With r2SCAN, we obtain for a Ga atom (bonded to 4 O and 1 H; to 5 O without the defect; 1.85 Å from the defect) at interstitial H (charge -1; as H on metal; nearest metals In at 1.8 Å, Ga at 1.9 Å, In at 2.5 Å, Zn at 2.6 Å and In at 3.2 Å) in amorphous In-Ga-Zn oxide (In:Ga:Zn = 2:3:1) (remark: such values missed their lab check; a learned potential made the glass; usually not the lowest form at this charge) a ⁷¹Ga QCC (C_Q) of 27.3 MHz and an electric field gradient asymmetry parameter of 0.10.
With r2SCAN+rVV10, we obtain for the reaction OH* + AcOH → OAc* + H2O (surface group's replacement) on anatase TiO2(001) with a terminal hydroxyl coverage of 4.7 OH/nm² (1.28 nm² cell) an interatomic distance of the newly created Ti-O bond in the reaction product of 2.02 Å.
Calculations on isolated Sc atom on substrate-free single-layer h-BN with a 21.8° misorientation tilt boundary of pentagons and heptagons having homonuclear N-N bonds (at the transition state for passing through) with r2SCAN+rVV10 (remark: the highest hop lies on one face, not in the crossing) yield an energy penalty for distorting the sheet of 0.61 eV.
Calculations on a Ga atom (bonded to 4 O; 2.55 Å from the defect) at interstitial H (charge -1; as a hydroxyl; nearest metals Ga at 2.3 Å, Ga at 2.6 Å, In at 2.6 Å, In at 2.9 Å and Ga at 3.1 Å) in amorphous In-Ga oxide (In:Ga = 1:1) with r2SCAN (remark: such values missed their lab check; a learned potential made the glass; metals trap two of the electrons, and in HSE06 such forms are almost never as stable as charge +1; includes a lasting rearrangement of the glass) yield a ⁷¹Ga QCC (C_Q) of 14.0 MHz and an electric field gradient asymmetry parameter of 0.42.
With transition-state theory on PBEsol, we obtain for an isolated Pd adatom at the B-type step (triangular microfacet) on Hf(0001) (remark: the same calculation in r2SCAN+rVV10 missed its lab check on barriers; the prefactor is assumed, and may be tenfold off) a per-path rate constant for interlayer exchange down the step at 25 °C of 5.9 s⁻¹, a per-path rate constant for interlayer exchange down the step at 100 °C of 1300 s⁻¹, a per-path rate constant for interlayer exchange down the step at 250 °C of 560000 s⁻¹ and a per-path rate constant for interlayer exchange down the step at 400 °C of 1.7e+07 s⁻¹.
Calculations on the reaction Co(iPr-amd)2(g) + 2 SiH3N(CH3)2(g) → CoSi2(s) + 4 CH2CNCCH(g) + 2 CH3NCH2(g) + 15 H2(g) (iPr-amd: N,N'-diisopropylacetamidinate) with ωB97M-V with measured sublimation enthalpies and rev-vdW-DF2's formation energy of the solid (remark: this method missed its lab check) yield a change in enthalpy on reaction, ΔH, at 298 K of 22.83 eV.
With PBEsol, we obtain for interstitial fluorine in zinc telluride (ZnTe) [F-43m, #216] (in the lowest form on its migration path) (remark: not checked against measurements) a lowest principal value of the elastic dipole tensor for q = -1, EF = E_VBM (positive = expansive) of 0.3 eV, an intermediate principal value of the elastic dipole tensor (positive = expansive) for charge state -1, Fermi level at the VBM of 0.3 eV and a largest elastic dipole eigenvalue at charge -1, Fermi energy at the valence-band maximum (positive if the lattice expands) of 1.2 eV.
Calculations on cleavage along a (111) plane decorated with H interstitials in metallic rhodium (Rh) [Fm-3m, #225] (15.99 H per nm² or 1 per primitive cell of the plane, neutral cell, cut between atomic planes 2.19 Å apart) with PBEsol on rescaled r2SCAN geometries yield a segregation energy per H atom from the bulk to the relaxed fracture surface (negative for an embrittler) of -0.72 eV and a relative shift of the relaxed separation work from the pure-crystal value of -38.1 %.
Calculations on Mg on Ga's site with added H near the interface of pseudomorphic Al0.25Ga0.75N on GaN(0001) (4.0 Å into the Al0.25Ga0.75N from interface 1, the Ga face, (0001), of GaN against Al0.25Ga0.75N) with r2SCAN (remark: one site in one model; not checked against measurements) yield a binding energy (positive if bound) relative to interstitial H 5.0 Å into the Al0.25Ga0.75N (Fermi level at the VBM of GaN) of 0.98 eV, a binding energy (positive if bound) relative to interstitial H 5.0 Å into the Al0.25Ga0.75N (Fermi level at mid-gap of GaN) of 0.98 eV and a binding energy (positive if bound) relative to interstitial H 5.0 Å into the Al0.25Ga0.75N (Fermi level at the CBM of GaN) of 0.69 eV.
Calculations on Mg on Al's site in InAl7N8 [Cm] (an ordered alloy, on the 2a site with 4 N neighbours at a mean 1.91 Å) with DD-RSH-CAM (remark: a further charge may be stable; this method missed its lab check) yield a maximum stable charge state, q_max of 1 e.
Calculations on a surface Cu atom (bonded to 9 Cu, and to C and W of the adsorbate; 0.2 Å above the adsorbate-free surface's top heavy atom; one of 2 alike) beside the adsorbed product of the step W(CO)5* → W(CO)4* + CO* (earlier: W(CO)6 dissociates at its bond to CO) on bare Cu(111) (coverage 1.14 per nm²) with r2SCAN+rVV10 (remark: the product may have lower forms) yield a smallest bond length d(Cu–Cu) of 2.48 Å, a largest bonded Cu–Cu distance of 2.64 Å, a r(Cu_surf–C_ads) of 2.40 Å and a r(Cu_surf–W_ads) of 2.92 Å.
Calculations on Hf0.5Zr0.5O2:Sn (Pca2₁, Sn on 6.25% of cation sites) ((111) film at 0% biaxial strain, one quasi-random Hf15Zr15Sn2O64 cell, uniform polarization reversal with the polar and spacer layers swapping roles) with PBEsol (remark: not checked against measurements) yield a reaction energy of polarization switching, E_final − E_initial, without dopant rearrangement of 0.1 meV per formula unit and a spontaneous polarisation along c, taken as half the switched charge of 52.7 μC cm⁻².
With r2SCAN, we obtain for Si on Al's site next to a vacancy of Al in rhombohedral LaAlO3 [R-3c] (charge -2) (remark: such values missed their lab check) an O 1s binding energy shift relative to defect-free bulk in the initial-state approximation (single atom 0.3 Å from the defect centre) of -0.39 eV, an initial-state O 1s core-level binding-energy shift relative to the perfect crystal, averaged over 2 atoms 2.6 Å from the defect center of 0.15 eV, an initial-state ΔEB(O 1s) w.r.t. perfect crystal (avg. of 2 atoms at r = 2.7 Å from defect center, lower-valued of 2 site types at this r) of -0.90 eV, a mean O 1s BE shift vs. defect-free bulk in the initial-state approximation (2 atoms 2.7 Å from the defect centre, higher-valued of 2 groups at this distance) of 0.17 eV, an initial-state O 1s core-level binding-energy shift relative to the perfect crystal, averaged over 2 atoms 2.9 Å from the defect center of -0.89 eV and an O 1s binding energy shift relative to defect-free bulk in the initial-state approximation (single atom 3.7 Å from the defect centre) of 0.30 eV.
Calculations on outward diffusion of H at the TiN(100) surface (1.4 H atoms/nm², from its most stable site 2.15 to 4.3 Å deep to that up to 2.15 Å deep) with r2SCAN+rVV10 on rescaled rev-vdW-DF2 geometries (remark: not checked against measurements) yield an overall energy barrier without zero-point correction of 0.79 eV.
With PBEsol, we obtain for the band of the Si-O stretch of OH bonded to Si (mixed with the motion of the slab's own bonds; bend of OH bonded to Si; 5 modes per cell) at the reacting site before the step O-Ru(C5H5)(CO)2* + H2O → O-Ru(OH)(CO)2* + CpH (earlier: RuCpEt(CO)2 binds at O-H and loses Et as C2H6) on α-cristobalite SiO2(101) with a single-silanol density of 4.9 nm⁻² (1.6 nm² cell) a mean bond distance of the stretching bonds of 1.644 Å.
Calculations on a C atom (in C4F5; bonded to F and 2 C, and to N of the surface) of reacted octafluorocyclobutane (split into C4F5 (on N and Si) and 3 × F (on Si)) on clean β-Si3N4(0001) surface (coverage 0.67 per nm²) with PBEsol ΔSCF on r2SCAN+rVV10 geometries (remark: its lab check passed, but had no case like this; the surface is metastable, as it has a lower form; other products may be lower) yield a binding energy Eb of the carbon 1s level with respect to the vacuum level of the surface without adsorbates (calibrated to one measured line) of 294.79 eV.
With r2SCAN on r2SCAN+rVV10 geometries, we obtain for one Kr atom in amorphous Ta2O5 (at one cell's bottleneck, in a ring of 8 Ta and 8 O atoms, centred 1.63 Å from the nearest atom of the undisturbed glass, closest contact Kr to O 2.58 Å) (remark: not checked against measurements; a learned potential made the glass; bonds of the glass change) an activation energy for permeation, from the gas phase to the top of the easiest path through the glass of 4.08 eV and a percolation barrier for diffusion through the glass, measured from the deepest site of 3.21 eV.
With HSE06 on r2SCAN+rVV10 geometries, we obtain for 2H-MoS2 (space group P63/mmc) with N replacing 2.08% of the S atoms (7.7×10²⁰ cm⁻³) (bulk layered crystal, periodic array of neutral dopants, at the undoped r2SCAN+rVV10 lattice, no spin-orbit coupling) (remark: not checked against measurements; its carriers are neither clearly free nor bound) an energy shift on doping of the lowest component of the split conduction band minimum of -0.036 eV, a spectral weight of the lowest level of the split conduction band edge of 10 %, a ΔEC on doping, 2nd-lowest sublevel of the split edge of 0.059 eV, a spectral weight of the second-lowest level of the split conduction band edge of 75 %, a ΔE on doping (3rd-lowest sublevel of the split CB edge) of 0.224 eV and a share of spectral weight in the third-lowest sublevel of the split CBM of 10 %.
Calculations on SiCl4* → SiCl3* + Cl* on Br-precovered, Si-terminated NbSi2(10-12) (6.5 Br/nm²) (1.53 nm² cell) with RPBE//rev-vdW-DF2 (remark: the surface itself rearranges; the layer rearranges into a higher form than its reference, and a lower one may exist; DFT didn't follow the whole path; the reactant is unbound in this method, so this means little) yield an activation energy from the adsorbed reactant of 3.78 eV.
With r2SCAN on r2SCAN+rVV10 geometries, we obtain for a C atom (bonded to H and 2 C, and to 2 W of the surface; one of 3 alike) of intact adsorbed (benzene)(1,3-cyclohexadiene)ruthenium on bare W(110) slab (coverage 0.88 per nm²) (remark: partly dissociated, with a bond stretched by over 18%) a ground-state q_Bader(C) of -0.32 e, a final-state Bader charge of C, including the core-hole charge of -1.21 e, a number of electrons gained by the adsorbate on core-hole formation from Bader analysis, which overestimates the charge transfer of 0.89 and a range (max − min) of C 1s shifts over like atoms in the initial-state approximation of 0.29 eV.
Calculations on the band of the symmetric C-H stretch of CH3 bonded to In (2 modes per cell) at the reacting site after the step InMe3 → InMe2* + Me* on Ru(0001), with a quarter layer of O in hcp hollows (2×2) (1.0 nm² cell) with PBEsol (remark: such values missed their lab check in r2SCAN+rVV10; another conformer than in r2SCAN+rVV10; the product may have lower forms) yield an intensity-weighted mean harmonic frequency of 2948 1/cm.
With transition-state theory with Eckart tunneling on PBE0-D3(BJ)//ωB97X-D3(BJ), we obtain for the reaction of SiBr4 with PH3 to form PH2SiBr3 and HBr in the gas phase (remark: the same calculation in ωB97M-V missed its lab check on rates) a log₁₀ of the rate coefficient in cm³ molecule⁻¹ s⁻¹ at 100 °C in the high-pressure limit of -30.6, a log₁₀ of the rate coefficient in cm³ molecule⁻¹ s⁻¹ at 200 °C in the high-pressure limit of -27.0, a log₁₀ of the rate coefficient in cm³ molecule⁻¹ s⁻¹ at 300 °C in the high-pressure limit of -24.5 and a log₁₀ of the rate coefficient in cm³ molecule⁻¹ s⁻¹ at 400 °C in the high-pressure limit of -22.8.
Calculations on diffusion of Zn in bulk bcc Mo with PBEsol (remark: the same calculation in r2SCAN missed its lab check) yield a relative energy of substitutional Zn, referenced to the most stable Zn state there of 0.00 eV and an energy difference between the substitutional Zn–vacancy pair on Mo sites and the most stable state of Zn there of 2.82 eV.
Calculations on anatase TiO2 with 1 Pb for Ti and 2 Ta for Ti in 16 formula units (lowest arrangement found, stress-free, space group P1, the ideal anatase cell's axes a ≤ b, single domain at 0 K and fixed strain) with LDA (remark: the same calculation in r2SCAN+rVV10 missed its lab check; the cell is polar, so this may be a frozen ferroelectric's response; the gap is narrow, which makes responses unsure) yield a large-signal permittivity along b over ±1 MV/cm of 45.3, an induced polarisation along the b axis at 1 MV/cm, in the stiffer sense of 3.83 μC cm⁻², a b-axis energy storage density (ESD) at 1 MV/cm in the stiffer sense of 1.90 J/cm³, a ΔPb from 0 to 1 MV/cm (E ∥ b, softer sense) of 4.02 μC cm⁻² and an energy-storage density W at E = 1 MV/cm (E ∥ b, softer polarity) of 2.03 J/cm³.